Computed values

crystal & theory & remark & result & measured \\
\hline
P-4m2 Si3Ge(110) [diamond structure (100)] on P-3m1 CaMg2Sb2(0001) & r2SCAN+rVV10 with HSE06 band edges & - & barrier height for holes going from Si$_3$Ge to CaMg$_2$Sb$_2$ -0.0424 eV; barrier height for electrons going from CaMg$_2$Sb$_2$ to Si$_3$Ge -0.392 eV & - \\
P4/nmm PrOCl(001) deposited on Fd$\bar{3}$m Ge(100), coincidence cell 2 & r2SCAN+rVV10 with HSE06 band edges & 4f levels left out & barrier height for holes going from PrOCl to Ge -3.57 eV; barrier height for electrons going from Ge to PrOCl 1.65 eV & - \\
I4/mmm Na4OI2(001) on I41/amd ScVO4(110) & r2SCAN+rVV10 with HSE06 band edges & - & barrier height for holes going from Na$_4$OI$_2$ to ScVO$_4$ 2.92 eV; barrier height for electrons going from ScVO$_4$ to Na$_4$OI$_2$ 2.50 eV & - \\
P-3m1 SrZn2P2(0001) on I4/mmm Ba2ZnN2(101) & r2SCAN+rVV10 with HSE06 band edges & - & barrier height for holes going from SrZn$_2$P$_2$ to Ba$_2$ZnN$_2$ 0.479 eV; barrier height for electrons going from Ba$_2$ZnN$_2$ to SrZn$_2$P$_2$ 0.741 eV & - \\
P4/nmm BaZrN$_2$(001) deposited on Fd$\bar{3}$m CoAl$_2$O$_4$(100) & r2SCAN+rVV10 with HSE06 band edges & - & barrier height for holes going from BaZrN$_2$ to CoAl$_2$O$_4$ 2.10 eV; barrier height for electrons going from CoAl$_2$O$_4$ to BaZrN$_2$ -1.00 eV & - \\
I4/mmm Sr$_4$P$_2$O(001) deposited on P3$_2$21 SiO$_2$(01$\bar{1}$1) & r2SCAN+rVV10 with HSE06 band edges & - & barrier height for holes going from Sr$_4$P$_2$O to SiO$_2$ 4.08 eV; barrier height for electrons going from SiO$_2$ to Sr$_4$P$_2$O -1.88 eV & - \\
P4$_2$/mnm GeO$_2$(110) deposited on Fd$\bar{3}$m C(110) & r2SCAN+rVV10 with HSE06 band edges & - & barrier height for holes going from GeO$_2$ to C -1.44 eV; barrier height for electrons going from C to GeO$_2$ -2.99 eV & - \\
F-43m SiGe(110) on Pnnm RuP2(010) & r2SCAN+rVV10 with HSE06 band edges & - & barrier height for holes going from SiGe to RuP$_2$ 0.435 eV; barrier height for electrons going from RuP$_2$ to SiGe 0.397 eV & - \\
P4/nmm Ba$_2$OTe(001) deposited on P$\bar{4}$m2 Si$_3$Ge(110) [diamond structure (100)] & r2SCAN+rVV10 with HSE06 band edges & - & barrier height for holes going from Ba$_2$OTe to Si$_3$Ge -1.06 eV; barrier height for electrons going from Si$_3$Ge to Ba$_2$OTe 0.534 eV & - \\
Pm$\bar{3}$m LaAlO$_3$(110) deposited on Fd$\bar{3}$m Si(110), coincidence cell 2 & r2SCAN+rVV10 with HSE06 band edges & - & barrier height for holes going from LaAlO$_3$ to Si -4.10 eV; barrier height for electrons going from Si to LaAlO$_3$ -0.352 eV & the interface of Si with LaAlO3: valence band offset 3.2 eV (in size, film, XPS); the interface of Si with LaAlO3 (amorphous): conduction band offset 1.8 eV (LaAlO3's edge is the higher, film) \\
P63/mmc LiNbO2(0001) on Fm-3m KI(100) & r2SCAN+rVV10 with HSE06 band edges & - & barrier height for holes going from LiNbO$_2$ to KI 2.55 eV; barrier height for electrons going from KI to LiNbO$_2$ 0.195 eV & - \\
Fm$\bar{3}$m ScN(100) deposited on Ia$\bar{3}$ La$_2$O$_3$(110) & r2SCAN+rVV10 with HSE06 band edges & - & barrier height for holes going from ScN to La$_2$O$_3$ 2.41 eV; barrier height for electrons going from La$_2$O$_3$ to ScN -1.57 eV & - \\
P6$_3$mc CdBr$_2$(0001) [4H polytype] deposited on C2/m MgV$_2$O$_6$(201) & r2SCAN+rVV10 with HSE06 band edges & - & barrier height for holes going from CdBr$_2$ to MgV$_2$O$_6$ 1.65 eV; barrier height for electrons going from MgV$_2$O$_6$ to CdBr$_2$ 1.55 eV & - \\
Cm AlGa$_3$N$_4$(010) [wurtzite (11-20)] deposited on Pbcn MgNb$_2$O$_6$(100) & r2SCAN+rVV10 with HSE06 band edges & - & barrier height for holes going from AlGa$_3$N$_4$ to MgNb$_2$O$_6$ 1.84 eV; barrier height for electrons going from MgNb$_2$O$_6$ to AlGa$_3$N$_4$ 0.389 eV & - \\
P4$_1$2$_1$2 TeO$_2$(101) deposited on I4/mmm CaO$_2$(001) & r2SCAN+rVV10 with HSE06 band edges & - & barrier height for holes going from TeO$_2$ to CaO$_2$ -0.874 eV; barrier height for electrons going from CaO$_2$ to TeO$_2$ -1.86 eV & - \\
Pcca BiGaO$_3$(001) deposited on I$\bar{4}$ Cu$_2$ZnSnS$_4$(100) & r2SCAN+rVV10 with HSE06 band edges & - & barrier height for holes going from BiGaO$_3$ to Cu$_2$ZnSnS$_4$ -1.49 eV; barrier height for electrons going from Cu$_2$ZnSnS$_4$ to BiGaO$_3$ 0.125 eV & - \\
P4$_2$/mcm AgTaF$_6$(001) deposited on Pca2$_1$ ZrO$_2$(100) & r2SCAN+rVV10 with HSE06 band edges & - & barrier height for holes going from AgTaF$_6$ to ZrO$_2$ 0.0259 eV; barrier height for electrons going from ZrO$_2$ to AgTaF$_6$ -0.276 eV & - \\
P6$_3$/mmc BN(0001) deposited on C2/m Ga$_2$O$_3$(100) & r2SCAN+rVV10 with HSE06 band edges & - & barrier height for holes going from BN to Ga$_2$O$_3$ 1.41 eV; barrier height for electrons going from Ga$_2$O$_3$ to BN 2.76 eV & - \\
P4/nmm SnO(001) deposited on P$\bar{4}$3m Cu$_3$TaS$_4$(100) & r2SCAN+rVV10 with HSE06 band edges & - & barrier height for holes going from SnO to Cu$_3$TaS$_4$ 1.08 eV; barrier height for electrons going from Cu$_3$TaS$_4$ to SnO -1.52 eV & - \\
P4$_2$/nmc HfO$_2$(001) deposited on F$\bar{4}$3m GaAs(100) & r2SCAN+rVV10 with HSE06 band edges & - & barrier height for holes going from HfO$_2$ to GaAs -4.62 eV; barrier height for electrons going from GaAs to HfO$_2$ 0.381 eV & the interface of GaAs with HfO2: valence band offset 2.59 eV (GaAs's edge is the higher, film, HR-XPS core-level); the interface of HfO2 with GaAs: conduction band offset 1.9 eV (in size) \\
Cmc21 Rb2Se3(110) on I-42d CuInS2(101) & r2SCAN+rVV10 with HSE06 band edges & - & barrier height for holes going from Rb$_2$Se$_3$ to CuInS$_2$ 0.178 eV; barrier height for electrons going from CuInS$_2$ to Rb$_2$Se$_3$ 0.533 eV & - \\
P2$_1$2$_1$2$_1$ Rb$_2$S$_5$(001) deposited on Cmce P(010) & r2SCAN+rVV10 with HSE06 band edges & - & barrier height for holes going from Rb$_2$S$_5$ to P -0.793 eV; barrier height for electrons going from P to Rb$_2$S$_5$ 1.57 eV & - \\
Fm$\bar{3}$m KI(110) deposited on F$\bar{4}$3m GaAs(110) & r2SCAN+rVV10 with HSE06 band edges & - & barrier height for holes going from KI to GaAs -2.19 eV; barrier height for electrons going from GaAs to KI 1.21 eV & - \\
P$\bar{1}$ In$_4$Sn$_3$O$_{12}$(100) deposited on C2/m Zn$_2$V$_2$O$_7$(021) & r2SCAN+rVV10 with HSE06 band edges & - & barrier height for holes going from In$_4$Sn$_3$O$_{12}$ to Zn$_2$V$_2$O$_7$ 0.151 eV; barrier height for electrons going from Zn$_2$V$_2$O$_7$ to In$_4$Sn$_3$O$_{12}$ -0.521 eV & - \\
F$\bar{4}$3m BAs(110) deposited on Pnma LaScO$_3$(001) & r2SCAN+rVV10 with HSE06 band edges & - & barrier height for holes going from BAs to LaScO$_3$ 3.86 eV; barrier height for electrons going from LaScO$_3$ to BAs -0.224 eV & - \\
Fm-3m GeTe(110) on Fd-3m ZnGa2O4(110), fit 2 & r2SCAN+rVV10 with HSE06 band edges & - & barrier height for holes going from GeTe to ZnGa$_2$O$_4$ 3.48 eV; barrier height for electrons going from ZnGa$_2$O$_4$ to GeTe -0.653 eV & - \\
P$\bar{4}$m2 InGaSb$_2$(100) [zincblende (110)] deposited on Pnma GeS(001) & r2SCAN+rVV10 with HSE06 band edges & - & barrier height for holes going from InGaSb$_2$ to GeS 0.648 eV; barrier height for electrons going from GeS to InGaSb$_2$ -0.928 eV & - \\
Fm$\bar{3}$m KI(100) deposited on Cmcm TlI(001) & r2SCAN+rVV10 with HSE06 band edges & - & barrier height for holes going from KI to TlI -0.783 eV; barrier height for electrons going from TlI to KI 1.68 eV & - \\
Fm$\bar{3}$m SrTe(100) deposited on P3$_2$21 SiO$_2$(10$\bar{1}$1), coincidence cell 2 & r2SCAN+rVV10 with HSE06 band edges & - & barrier height for holes going from SrTe to SiO$_2$ 3.95 eV; barrier height for electrons going from SiO$_2$ to SrTe -1.72 eV & - \\
Cc Ga$_2$Se$_3$(010) deposited on I$\bar{4}$2d ZnGeP$_2$(110) & r2SCAN+rVV10 with HSE06 band edges & - & barrier height for holes going from Ga$_2$Se$_3$ to ZnGeP$_2$ -0.718 eV; barrier height for electrons going from ZnGeP$_2$ to Ga$_2$Se$_3$ -0.529 eV & - \\
Ia-3 La2O3(110) on Pnma CaSnO3(001) & r2SCAN+rVV10 with HSE06 band edges & - & barrier height for holes going from La$_2$O$_3$ to CaSnO$_3$ 0.468 eV; barrier height for electrons going from CaSnO$_3$ to La$_2$O$_3$ 1.17 eV & - \\
P$\bar{4}$m2 InGaP$_2$(112) [zincblende (110)] deposited on Pnma PbBr$_2$(100) & r2SCAN+rVV10 with HSE06 band edges & - & barrier height for holes going from InGaP$_2$ to PbBr$_2$ 2.01 eV; barrier height for electrons going from PbBr$_2$ to InGaP$_2$ 0.279 eV & - \\